DFT results

With optB88-vdW//rev-vdW-DF2, we obtain for the surface reaction CH2C(O)O* + O* ⟶ CHC(O)O* + OH* on the Rh(111) slab (remark: the same calculation in rev-vdW-DF2 missed its lab check) a barrier height from the separately adsorbed reactants of 1.75 eV.
Calculations on the Al(CH3)2ClI + TaI4 → Ta(CH3)I4 + Al(CH3)ClI reaction with all species adsorbed on Al-terminated Al3Ta(110) with rev-vdW-DF2 (remark: this method missed its lab check; only an estimate, as no saddle converged) yield a barrier height from the separately adsorbed reactants of 1.84 eV.
Calculations on the reaction Mo(PhEt)2* + O* → Mo(cyclo[C(CHCH3)CHCHCHCHCH])(PhEt)* + OH* on Mo(111) (PhEt: ethylbenzene) with optB88-vdW//rev-vdW-DF2 (remark: the same calculation in rev-vdW-DF2 missed its lab check; a lower minimum lies just before the saddle) yield a barrier height from the separately adsorbed reactants of 0.30 eV.
Calculations on the reaction WCl5* + SiCl3* → WCl4* + SiCl4* on Si-terminated tetragonal WSi2(112) with RPBE//rev-vdW-DF2 (remark: the saddle is mainly another motion than the bond's breaking; a reactant or product has no intact minimum; further bonds break past the saddle) yield a barrier height from the separately adsorbed reactants of 1.90 eV.
With rev-vdW-DF2, we obtain for SiCl* + H* → HCl* + Si* on TaSi2 (10-12), Si-terminated surface (remark: this method missed its lab check) a barrier height from the separately adsorbed reactants of 1.78 eV.
Calculations on Si3H8* + I* → SiH3SiH2SiH2* + HI* on the Si-terminated TiSi(210) surface (b < c < a) with RPBE//rev-vdW-DF2 (remark: an adsorbate has partly split) yield a barrier height from the separately adsorbed reactants of 1.22 eV.
With RPBE//rev-vdW-DF2, we obtain for the surface reaction CH3CO* + O* ⟶ CH2CO* + OH* on the Ir(111) slab (remark: the barrier may be too low, as DFT didn't follow the whole path) a barrier height from the separately adsorbed reactants of 1.39 eV.
Calculations on the surface reaction CH3C(C)C(CH3)CO* + O* ⟶ CH2C(C)C(CH3)CO* + OH* on the Ru(10-15) slab with rev-vdW-DF2 (remark: this method missed its lab check) yield a barrier height from the separately adsorbed reactants of 1.18 eV.
Calculations on AlH3Br* + ScBr2* -> AlH2Br* + ScHBr2* on Al/Sc-terminated Al3Sc (111) with rev-vdW-DF2 (remark: this method missed its lab check; a lower minimum lies just before the saddle; further bonds break past the saddle; the top lies below the separated reactants or products) yield a barrier height from the separately adsorbed reactants of -0.05 eV.
Calculations on the surface reaction SiN(CH3)2(ads) + H(ads) → HN(CH3)2(ads) + Si(ads) on Ni-terminated δ-Ni2Si(100) (lattice parameters b < a < c) with r2SCAN+rVV10//rev-vdW-DF2 (remark: the same calculation in rev-vdW-DF2 missed its lab check) yield a barrier height from the separately adsorbed reactants of 1.69 eV.
With optB88-vdW//rev-vdW-DF2, we obtain for the surface reaction H2O(ads) + I(ads) → HI(ads) + OH(ads) on Al/Ir-terminated IrAl(110) (remark: the same calculation in rev-vdW-DF2 missed its lab check; the saddle is mainly another motion than the bond's breaking) a barrier height from the separately adsorbed reactants of 1.25 eV.
Calculations on the surface reaction CHCHCCHO* + O* ⟶ CHCHCCO* + OH* on the Cu(111) slab with rev-vdW-DF2 (remark: this method missed its lab check) yield a barrier height from the separately adsorbed reactants of 1.40 eV.
Calculations on the reaction TiH(CH3)Cl2* + H* → Ti(CH3)Cl2* + H2* on Al-terminated Al3Ti(110) with optB88-vdW//rev-vdW-DF2 (remark: the same calculation in rev-vdW-DF2 missed its lab check; the saddle is only one stage's, and another may be higher; DFT didn't follow the whole path) yield a barrier height from the separately adsorbed reactants of 0.96 eV.
Calculations on the reaction between adsorbed IrCl(CO)3 and one hydrogen adatom yielding surface-bound Ir(CO)3 and HCl on the Si-terminated (011) face of IrSi (axes chosen so that b < a < c) with RPBE//rev-vdW-DF2 (remark: the barrier may be too low, as DFT didn't follow the whole path; a much lower path may exist) yield a barrier height from the separately adsorbed reactants of 1.26 eV.
Calculations on the MoBr* + H* → Mo* + HBr* step on the Si-terminated (110) facet of Mo5Si3 with r2SCAN+rVV10//rev-vdW-DF2 (remark: the same calculation in rev-vdW-DF2 missed its lab check; the saddle is mainly another motion than the bond's breaking) yield a barrier height from the separately adsorbed reactants of 2.78 eV.
Calculations on the reaction Ni(Me-amd)* + H* → Ni* + HMe-amd* on Al/Ni-terminated NiAl(110) (HMe-amd: N,N'-dimethylacetamidine, Me-amd: N,N'-dimethylacetamidinate) with RPBE//rev-vdW-DF2 (remark: the saddle is only one stage's, and another may be higher; DFT didn't follow the whole path) yield a barrier height from the separately adsorbed reactants of 1.25 eV.
With optB88-vdW//rev-vdW-DF2, we obtain for the reaction H2* + Cl* → HCl* + H* on Al-terminated γ-TiAl(110) (remark: the same calculation in rev-vdW-DF2 missed its lab check; a lower path, on which other bonds change too, may exist) a barrier height from the separately adsorbed reactants of 1.54 eV.
Calculations on the reaction SiH4* + Cl* → SiH3* + HCl* on Si-terminated C54-TiSi2(111) precovered with 7.3 Cl per nm² (1.36 nm² cell) with RPBE//rev-vdW-DF2 (remark: the surface itself rearranges; the layer rearranges into a lower form than its reference; an adsorbed state may be short-lived; the layer has a lower arrangement that the search missed; the layer rearranges into a higher form than its reference, and a lower one may exist; may include a further rebuilding of the surface; a lower path may have been missed) yield a barrier height from the separately adsorbed reactants of 1.89 eV and an E_TS − E(separately adsorbed products) of 1.76 eV.
With rev-vdW-DF2, we obtain for the surface reaction H2O* + Cl* ⟶ HCl* + OH* on the W(110) slab (remark: this method missed its lab check) a barrier height from the separately adsorbed reactants of 1.48 eV.
With optB88-vdW//rev-vdW-DF2, we obtain for the reaction CH3OH* + Cl* → CH3O* + HCl* on Ni(111) (remark: the same calculation in rev-vdW-DF2 missed its lab check) a barrier height from the separately adsorbed reactants of 1.22 eV.
Calculations on Al(C2H5)3Cl* + Rh(CO)2* -> Al(C2H5)2Cl* + Rh(C2H5)(CO)2* on Al/Rh-terminated RhAl (110) with RPBE//rev-vdW-DF2 (remark: only an estimate, as no saddle converged) yield a barrier height from the separately adsorbed reactants of 0.55 eV.
With rev-vdW-DF2, we obtain for Si3H8* + Cl* → SiH3SiH2SiH2* + HCl* on Si-terminated RhSi(011) (MnP-type, b < a < c) (remark: this method missed its lab check; only an estimate, as no saddle converged) a barrier height from the separately adsorbed reactants of 1.24 eV.
With r2SCAN+rVV10//rev-vdW-DF2, we obtain for the reaction MoCl5* + Si* → MoCl4* + SiCl* on Si-terminated tetragonal MoSi2(112) precovered with 16.9 Si per nm² (lateral cell area: 1.24 nm²) (remark: the same calculation in rev-vdW-DF2 missed its lab check on clean surfaces' barriers; the surface itself rearranges; the layer rearranges into a lower form than its reference; the layer has a lower arrangement that the search missed) a barrier height from the separately adsorbed reactants of 0.98 eV.
With RPBE//rev-vdW-DF2, we obtain for the reaction MoOCl4* + H* → MoOCl3* + HCl* on Si-terminated Mo3Si(110) (remark: the saddle is only one stage's, and another may be higher; DFT didn't follow the whole path) a barrier height from the separately adsorbed reactants of 0.85 eV.